RPBE//r2SCAN+rVV10 gives the reaction AsH2C(CH3)3(g) → AsHC(CH3)3* + H* (dissociative adsorption; AsHC(CH3)3 goes to the In atom and H to the Sb atom) at two bonded surface atoms (bare In and bare Sb) on clean (110) surface of InSb (1.80 nm² slab cell) (remark: not checked against measurements) an adsorption energy before reaction (negative if bound) of -0.04 eV and a reaction energy (from the separated reactants to the product) of 0.24 eV.
PBEsol ΔSCF on r2SCAN+rVV10 geometries gives a surface Al atom (bonded to 5 O, and to N of the adsorbate; 1.9 Å below the adsorbate-free surface's top heavy atom) beside intact adsorbed (3-aminopropyl)triethoxysilane on amorphous Al<sub>2</sub>O<sub>3</sub> bearing 7.2 OH groups per square nanometer (surface coverage 0.45 nm⁻²) (remark: its lab check passed, but had no case like this; one small patch, and a learned potential made the glass; the surface is metastable, as it has a lower form; its calibration, in a metal, may not carry over) a core-level Al 2p3/2 binding energy (from the vacuum level of the adsorbate-free surface, calibrated to one measured line) of 79.30 eV.
r2SCAN+rVV10 gives the reaction OMe* → H2C=O* + H* (ligand's decomposition on a metal; following MeOH → OMe* + H) on uncovered Ir(111) surface (1.02 nm² slab cell) a Bader charge of the reacting C atom at the transition state of 0.87 e, a Bader charge of the reacting O atom at the transition state of -1.11 e and a Bader charge of the reacting H atom at the transition state of -0.11 e.
LAK on r2SCAN geometries gives an O atom (bonded to 3 In; 3.49 Å from the defect) at interstitial H (charge +1; as a hydroxyl; nearest metals In at 2.6 Å, In at 2.7 Å, In at 2.7 Å, In at 3.0 Å and In at 3.1 Å) in non-crystalline In–Ga–Zn oxide with [In]:[Ga]:[Zn] = 4:1:1 (remark: such values missed their lab check; a learned potential made the glass) a quadrupole coupling C_Q of ¹⁷O of 3.10 MHz.
PBEsol predicts that F diffusion along the coincidence interface between Rh (111) and the Al-terminated (0001) face of α-Al<sub>2</sub>O<sub>3</sub> (3:1 surface unit cells, twist angle 30°, in-plane strain in Al<sub>2</sub>O<sub>3</sub> of -2.2% and -2.2%) (remark: the same calculation in r2SCAN missed its lab check; an idealized interface; the cell's two interfaces act on each other across the thin layer) has an activation energy including any defect formation (along [-101]) of 2.17 eV and an activation energy including any defect formation (along [1-21]) of 2.17 eV.
RPBE on rescaled r2SCAN geometries gives a free-standing 2.94 nm thick (0001) film of Ta2N (P-3m1) (18 atomic layers, both faces Ta-terminated and cut 1.26 Å above the next N layer, 300 K, current along [1-100]) (remark: not checked against measurements) a ballistic conductance per width (Fermi level shifted by -0.2 eV) of 21.5 G₀/nm, a ballistic conductance per width (Fermi level shifted by -0.1 eV) of 19.3 G₀/nm, a ballistic conductance per width (Fermi level shifted by +0.1 eV) of 21.0 G₀/nm and a ballistic conductance per width (Fermi level shifted by +0.2 eV) of 21.9 G₀/nm.
B2GP-PLYP-D3(BJ)//ωB97X-D3(BJ) predicts that the gas-phase dissociation Mg(OH)(dmap) → Mg(dmap) + OH (dmap: 1-dimethylamino-2-propoxo) (remark: not checked against measurements) has a bond dissociation energy at 0 K of 4.91 eV.
r²SCAN predicts that Ga<sub>i</sub> diffusion in cubic CaF<sub>2</sub> (path: the lowest for long-range travel, charge +1) (remark: a rival form or path lies close; not checked against measurements) has a migration barrier at a hydrostatic volume change of -1.5% of 1.701 eV, a migration barrier at a hydrostatic volume change of +1.5% of 1.529 eV, a migration barrier at -2% biaxial strain in the (001) plane in the most favourable orientation of 1.701 eV, a migration barrier at +2% biaxial strain in the (001) plane in the most favourable orientation of 1.365 eV, a migration barrier at -1% strain under uniaxial stress along [110] in the most favourable orientation of 1.589 eV and a migration barrier at +1% strain under uniaxial stress along [110] in the most favourable orientation of 1.544 eV.
ωB97M-V//r2SCAN+rVV10 predicts that the reaction Mg* + 2 F* + SiCl4(g) → Mg vacancy + MgFCl(g) + SiFCl3(g) at a top Mg atom (originally bonded to 3 O and 3 F) on fluorinated MgO(111), with 13.1 F per nm² (lateral cell area of 1.22 nm²) (remark: r2SCAN+rVV10 missed its lab check on which materials etch) has an overall reaction energy per atom removed of 6.23 eV.
r2SCAN on r2SCAN+rVV10 geometries predicts that a surface Ta atom (bonded to 5 N, and to C of the adsorbate; 0.6 Å below the adsorbate-free surface's top heavy atom; one of 2 alike) beside intact adsorbed thiophene on distorted, bare (100) slab of cubic TaN (surface coverage 0.65 nm⁻²) (remark: the thin slab distorts; the surface is metastable, as it has a lower form) has a Bader charge of Ta (ground state) of 1.96 e and a Bader charge of Ta (with the core hole, counting its charge) of 1.44 e.
binary-encounter-Bethe (BEB) theory on Hartree-Fock orbitals with an ωB97M-V threshold gives gaseous PtS (name: platinum monosulfide) (remark: not checked against measurements) a total electron-impact ionization cross section at 10 eV of 0.131 Å².
r2SCAN-D4//ωB97X-D3(BJ) gives the gas-phase ligand exchange SnH3Cl + AlH3 → SnH4 + AlH2Cl (remark: not checked against measurements) an activation enthalpy at 298 K (from separated reactants, singlet path) of -53.7 kJ/mol.
optB88-vdW//rev-vdW-DF2 predicts that MoO<sub>2</sub>F<sub>2</sub> adsorbed on Mo(110) already carrying 7.1 CH<sub>3</sub> adsorbates per square nanometre (simulation cell of 1.12 nm² in the surface plane) (remark: the same calculation in rev-vdW-DF2 missed its lab check on clean surfaces; it may split as it lands) has a change in adsorption energy from the clean surface (positive if weaker) of 1.08 eV.
PBEsol on r2SCAN geometries predicts that dissolved In in Ni2Si (Pnma) (rich limits set by the pure elements or spontaneous vacancies, ignoring other compounds) (remark: the same calculation in r2SCAN missed its lab check) has an equilibrium activation energy of diffusion by Ni vacancies, from its most stable site (Ni-rich) of 5.26 eV and an equilibrium activation energy of diffusion by Ni vacancies, from its most stable site (Si-rich) of 1.51 eV.
DD-PBE0 on HSE06 geometries gives C on O's site next to N on O's site in HfO2 (Pca21) (charge 0, spin 1/2, on the O site with 4 Hf at a mean 2.18 Å and the O site with 4 Hf at a mean 2.18 Å, about C1 symmetry, nucleus: O with 3 Hf at 2.01 to 2.26 Å, 2.59 Å from the atom with the most spin) (remark: the electron may be partly the host's own) an isotropic ¹⁷O hyperfine coupling a of -10.2 MHz, an axial ¹⁷O hyperfine coupling b (A∥ = a + 2b) of -4.23 MHz, a quadrupole coupling eQVzz/h of ¹⁷O of 1.80 MHz and a net spin on the atom (in its Voronoi cell) of 0.031 electrons.
PBEsol + defect scattering theory gives interstitial O next to a vacancy of Ca in CaSi2 (R-3m) (in a hole beside the vacant site) (remark: not checked against measurements; probably only metastable against splitting into two defects) a residual resistivity in the dilute limit (averaged over directions) of 55.3 μΩ cm per at.%.
RPBE//r2SCAN+rVV10 predicts that the reaction H(g) → H(surface) on (11-20) face of 4H-SiC, initially bare, after uptake of 22.4 H per square nanometre (lateral cell area of 1.07 nm²) (remark: r2SCAN+rVV10 missed its lab check on metals; a rebuilt layer, which a real surface needn't reach) has a mean reaction energy (from zero up to this coverage) of -2.96 eV.
TASK on r2SCAN geometries predicts that Al-doped Zn<sub>2</sub>SnO<sub>4</sub> (P<sub>4122</sub>) with 3.12% of the Zn sites substituted (7.7×10²⁰ cm⁻³) (ordered neutral dopants, site CN = 6 (O neighbors), undoped-host lattice (r2SCAN), w/o SOC) (remark: not checked against measurements) has a band velocity relative to the undoped band's (corrected for the array's band folding, at the Fermi surface) of 0.99, a spectral weight kept by the unfolded band (at the Fermi surface) of 99 %, a share of the band on Al (at the Fermi surface) of 0.3 % and a share of the band on the replaced atom before doping (at the Fermi surface) of 0.5 %.
rev-vdW-DF2 predicts that the C<sub>6</sub>H<sub>6</sub>–MoSi<sub>2</sub>(110) adsorption system (tetragonal substrate, molybdenum/silicon surface termination) has a zero-point energy change on adsorption of 0.01 eV, a net Bader charge on the adsorbate of -0.05 e, a work function change on adsorption (one adsorbate per 1.25 nm²) of -0.39 eV and a highest harmonic wavenumber of the adsorbate of 3096 cm-1.
ωB97M-V//PBE0-D3(BJ) gives the gas-phase reaction Cr(CO)5(PF3) → Cr(CO)4(PF3) + CO (remark: this method missed its lab check) a Gibbs energy of reaction at 700 K and 1 bar of 50 kJ/mol.
harmonic transition-state theory on rev-vdW-DF2 predicts that the reaction AlH(CH<sub>3</sub>)<sub>2</sub>* → AlH(CH<sub>3</sub>)* + CH<sub>3</sub>* on Al/Ni-terminated NiAl(110) precovered with 7.5 Cl per nm² (simulation cell of 0.94 nm² in the surface plane) (remark: this method missed its lab check on clean surfaces' barriers; the layer rearranges into a higher form than its reference, and a lower one may exist) has a log10 of the forward rate constant in s⁻¹ (200 °C) of 8.6, a log10 of the forward rate constant in s⁻¹ (300 °C) of 9.3 and a log10 of the forward rate constant in s⁻¹ (400 °C) of 9.7.
r²SCAN predicts that a Zn atom (bonded to 4 O; 3.16 Å from the defect) at an O vacancy holding one H (charge -1; as H on metal; the missing O was bonded to 5 Zn; nearest metals Zn at 2.0 Å, Zn at 2.0 Å, Zn at 2.2 Å, Zn at 2.4 Å and Zn at 2.5 Å) in amorphous Ga-Zn-O with Ga:Zn = 1:5 (remark: not checked against measurements; a learned potential made the glass; it may ionize in a larger cell; metals trap two of the electrons, and in HSE06 such forms are almost never as stable as charge +1; without the cell's charged background, about 0.2 eV higher per unit of positive charge; with the core hole its sign may differ) has an initial-state Zn 1s binding-energy shift (relative to its element's mean in the defect-free film) of -0.48 eV and an initial-state Zn 1s binding-energy shift (relative to the same atom without the defect) of -0.02 eV.
r²SCAN predicts that P replacing one Si atom near the interface of the Si<sub>4</sub>O<sub>5</sub>N<sub>2</sub>/Si(001) stack after H addition (1.0 Å deep in Si, measured from interface 1) (remark: one site in one model; not checked against measurements) has a passivation reaction energy (negative if exothermic) exchanging atoms with H2 molecules (Fermi level at mid-gap of Si) of -0.21 eV.
r²SCAN predicts that a Ga atom (bonded to 4 O at 1.81 to 1.89 Å) in amorphous In-Ga-O with In:Ga = 1:2 (quenched sample no. 4, free of defects) (remark: such values missed their lab check; a learned potential made the glass) has a quadrupole coupling C_Q of ⁷¹Ga of -12.2 MHz and a field-gradient asymmetry η of 0.38.
HISS predicts that an extra Cl atom at the dangling bond of a C atom bound to three Si atoms in the vicinity of the Al<sub>2</sub>O<sub>3</sub>/4H-SiC(0001) interface (1.0 Å from the Al<sub>2</sub>O<sub>3</sub>/4H-SiC(000-1) C-face interface (interface 2), on the 4H-SiC side) (remark: one site in one model; shallow levels aren't counted; a lower structure may be missing; includes a wider rearrangement of the stack; involves a charge that breaks a bond of the interface's own; the carrier is trapped on other atoms nearby) has a stable charge with the Fermi level at the VBM of 4H-SiC of 0.00 e and a stable charge with the Fermi level at the CBM of 4H-SiC of -2 e.
rev-vdW-DF2 gives NH2 adsorbed on Rh(211) precovered with 1.7 hfac per nm² (1.78 nm² cell, hfac: hexafluoroacetylacetonate) (remark: this method missed its lab check on clean surfaces; the layer has a lower arrangement that the search missed; the search may have missed a lower arrangement of the layer) a formation energy (against NH3(g) and H2(g)) of -1.08 eV.
LC-ωPBE-D3(BJ)/SMD//B3LYP-D4 predicts that the aqueous cleavage of the Si-Ge bond of SiH2(GeH3)-GeH3 (a cluster model of SiGe) by HF (4 further explicit waters, etchant at 1 mol/L, associative path) (remark: this method missed its lab check; in ωB97M-V/SMD it lies below a neighboring minimum, so is no barrier from that side) has a Gibbs energy of the second transition state relative to the separated reactants (Si-Ge breaks, 25 °C) of 104.5 kJ/mol and a Gibbs energy of the third transition state relative to the separated reactants (H transfer, 25 °C) of 106.2 kJ/mol.
r2SCAN + T-matrix and Boltzmann transport gives Mn on Zn's site in ZnInGaO4 (R3m) (ordered model, charge +1, 4 unpaired electrons, no free-carrier scattering, 1e20 defects/cm³) (remark: this method missed its lab check on dopants that give free carriers; the defect's scattering is probably a little low; leaves out scattering by the defect's spin or reorientation; the real, disordered material conducts heat much less well) a mean phonon-defect scattering rate from the force-constant change alone (0.5 THz) of 0.012 ns⁻¹, a mean phonon-defect scattering rate from the force-constant change alone (1 THz) of 0.20 ns⁻¹, a mean phonon-defect scattering rate from the force-constant change alone (1.5 THz) of 1.3 ns⁻¹, a mean phonon-defect scattering rate from the force-constant change alone (2 THz) of 3.7 ns⁻¹, a mean phonon-defect scattering rate from the force-constant change alone (3 THz) of 48 ns⁻¹ and a mean phonon-defect scattering rate from the force-constant change alone (4 THz) of 30 ns⁻¹.
rev-vdW-DF2 predicts that the band of the Si-O stretch of O bonded to Hf and Si (mixed with the Hf-O stretch of O bonded to Hf and Si; one mode per cell) at the reacting site before the step O-HfBr3* + H2O → O-HfBr2(OH)* + HBr (earlier: HfBr4 binds at O-H and loses Br as HBr) on α-cristobalite SiO<sub>2</sub>(101) surface with 4.9 single silanol groups per nm² (lateral cell size 1.6 nm²) has a mean length of the stretching bonds of 1.632 Å.
HSE06 ΔSCF predicts that a Si atom (bonded to 3 O at 1.58 Å and 1 H at 1.61 Å; bonded to the added H; 5.1 Å into the amorphous SiO2 from the interface) at an O vacancy with added H (charge +1; 5.7 Å into the amorphous SiO2 from the interface) in a stack of model 2 of an amorphous SiO<sub>2</sub> film on amorphous InGaZnO<sub>4</sub> (remark: atoms' shifts narrowly missed their lab check; one small model of the interface; the frozen core made Si's shifts 12% too large in test molecules) has a core-level Si 2p binding-energy shift (relative to the mean line inside the amorphous SiO2 without the defect) of 1.50 eV.
r2SCAN+rVV10 predicts that the reaction Si-O + HF → Si-F + H-O of one molecule with one Si-O bond in La<sub>2</sub>Si<sub>2</sub>O<sub>7</sub> glass (for one 1.61 Å Si–O bond chosen for a low-energy transition state, attacked Si bonded to 4 O, leaving O bonded to 1 Si and 2 La at 121° and 125° to that bond) (remark: this method missed its lab check on reaction energies; a learned potential made the glass; other bonds change too; the search is unsure in glasses with a metal; the attacked bond doesn't fully break) has a reaction energy (from the free gas and the empty glass, negative if favourable) of -0.68 eV.
LAK on r2SCAN geometries gives an In atom (bonded to 5 O and 1 H; to 6 O without the defect; 1.82 Å from the defect) at interstitial H (charge -1; as H on metal; nearest metals Zn at 1.7 Å, In at 1.8 Å, Zn at 2.7 Å, Zn at 2.8 Å and Zn at 3.0 Å) in amorphous In-Ga-Zn oxide (In:Ga:Zn = 2:1:3) (remark: such values missed their lab check, which had only other elements; a learned potential made the glass; usually not the lowest form at this charge; includes a lasting rearrangement of the glass; the sign means little, as η is near 1) a quadrupole coupling C_Q of ¹¹⁵In of -218 MHz.